Simulation summary

| Compound | System | Theory | Remark | Result |
|---|---|---|---|---|
| H:Si0.5Ge0.5(100)-(2×1) with both atoms of every dimer singly H-terminated | C atom (in C6H18N3Zr; bonded to 3 H and N; one of 6 alike) of the adsorbed product of the step Si-H* + Zr(NMe2)4 → Si-Zr(NMe2)3* + HNMe2, surface coverage 0.82 nm⁻² | HSE06 ΔSCF on r²SCAN+rVV10 geometries | its lab check passed, but had no case like this; one random arrangement of the alloy; the product may have lower forms | binding energy E_b of the carbon 1s level with respect to the vacuum level of the surface without adsorbates (calibrated to one measured line) 290.89 eV |
| gaseous (bis(trimethylsilyl)amido)diethylindium (InEt2(hmds)) | C atom (bonded to 2 H, C and In; one of 2 alike), gas phase, single molecule | RPBE ΔSCF on r²SCAN+rVV10 geometries | its lab check passed, but lacked some of these elements | C 1s photoelectron peak position on a vacuum-referenced binding-energy scale calibrated with one experimental line 289.40 eV; shift in C 1s core ionisation energy relative to carbon attached to 4 H in CH4 gas -1.44 eV |
| a-SiO2 with OH coverage of 4.1 nm⁻² | C atom (in a molecule with no bond to the surface; bonded to 3 H and Si; one of 3 alike) of intact adsorbed SiMe3(NMe2), surface coverage 0.69 nm⁻² | PBEsol ΔSCF on r²SCAN+rVV10 geometries | its lab check passed, but had no case like this; one small patch, and a learned potential made the glass; the surface is metastable, as it has a lower form | binding energy E_b of the carbon 1s level with respect to the vacuum level of the surface without adsorbates (calibrated to one measured line) 289.44 eV |
| O-covered Mo(110) (0.50 ML, threefold sites, 2×1) | C atom (bonded to H, 2 C and Ru; one of 4 alike) of intact adsorbed tricarbonyl(1,3-cyclohexadiene)ruthenium, surface coverage 0.89 nm⁻² | PBEsol ΔSCF on r²SCAN+rVV10 geometries | its lab check passed, but had no case like this; at best metastable, as a reacted form is lower | C 1s XPS peak position on a Fermi-referenced binding-energy scale calibrated with one measured line 284.59 eV |
| (-111)-oriented monoclinic HfO2 after surface hydroxylation (2.3 × 10¹⁴ terminal and 2.3 × 10¹⁴ bridging OH groups/cm²) | C atom (in C2H7HfO3; bonded to 3 H and O; one of 2 alike) of the adsorbed product of the step O-Hf(OMe)3* + H2O → O-Hf(OH)(OMe)2* + MeOH (earlier: Hf(OMe)4 monomer binds at O-H and loses OMe as MeOH), surface coverage 0.76 nm⁻² | HSE06 ΔSCF on r²SCAN+rVV10 geometries | its lab check passed, but had no case like this; the product may have lower forms | binding energy E_b of the carbon 1s level with respect to the vacuum level of the surface without adsorbates (calibrated to one measured line) 291.30 eV |
| β-Si3N4(0001) with 6.0 NH2 and 6.0 NH per nm² | C atom (in C8H8O2Ru; bonded to 2 H and 2 C; one of 2 alike) of the adsorbed product of the step Ru(chd)(CO)3 → Ru(chd)(CO)2* + CO (chd = 1,3-cyclohexadiene), coverage 0.67 per nm² | HSE06 ΔSCF on r²SCAN+rVV10 geometries | its lab check passed, but had no case like this; the product may have lower forms | binding energy E_b of the carbon 1s level with respect to the vacuum level of the surface without adsorbates (calibrated to one measured line) 288.71 eV |
| H-terminated Si(100)-(2×1) (one H per dimer atom) | C atom (in C2H5O; bonded to 3 H and C) of reacted MeCHO (turned into C2H5O (with H from the slab, on Si)), surface coverage 0.85 nm⁻² | r²SCAN ΔSCF on r²SCAN+rVV10 geometries | other products may be lower | binding energy E_b of the carbon 1s level with respect to the vacuum level of the surface without adsorbates (calibrated to one measured line) 289.66 eV |
| pristine surface of amorphous InGaZnO4 | C atom (in C2H3O2; bonded to 3 H and C) of reacted acetic acid (split into C2H3O2 (on In and Zn) and H (on O)), surface coverage 0.86 nm⁻² | r²SCAN ΔSCF on r²SCAN+rVV10 geometries | its lab check passed, but had no case like this; one small patch, and a learned potential made the glass; other products may be lower | binding energy E_b of the carbon 1s level with respect to the vacuum level of the surface without adsorbates (calibrated to one measured line) 291.18 eV |
| pristine tungsten (110) substrate | C atom (bonded to 3 H and C) of intact adsorbed EtOH, surface coverage 0.88 nm⁻² | PBEsol ΔSCF on r²SCAN+rVV10 geometries | its lab check passed, but had no case like this | C 1s XPS peak position on a Fermi-referenced binding-energy scale calibrated with one measured line 285.17 eV |
| Ir(111)-(2×2) with 0.25 ML of O in fcc sites | C atom (bonded to 3 H and Si; C-Si 1.86 Å; one of 5 alike) of intact adsorbed SiMe3(NHSiMe3), surface coverage 0.98 nm⁻² | r²SCAN ΔSCF on r²SCAN+rVV10 geometries | its lab check passed, but had no case like this | C 1s XPS peak position on a Fermi-referenced binding-energy scale calibrated with one measured line 283.50 eV |
| clean TiN(100) | C atom (bonded to 3 H and C) of intact adsorbed EtOH, surface coverage 0.86 nm⁻² | r²SCAN ΔSCF on r²SCAN+rVV10 geometries | its lab check passed, but had no case like this; the hole is probably overscreened in this small cell | C 1s XPS peak position on a Fermi-referenced binding-energy scale calibrated with one measured line 286.49 eV |
| pristine rhodium (111) substrate | C atom (bonded to 3 H and N; one of 8 alike) of intact adsorbed Sn(NMe2)4, surface coverage 1.01 nm⁻² | RPBE ΔSCF on r²SCAN+rVV10 geometries | its lab check passed, but had no case like this; partly dissociated, with a bond stretched by over 18%; at best metastable, as a reacted form is lower; the hole is probably overscreened in this small cell; a charge-transfer final state, so the main line may lie higher | C 1s XPS peak position on a Fermi-referenced binding-energy scale calibrated with one measured line 285.18 eV |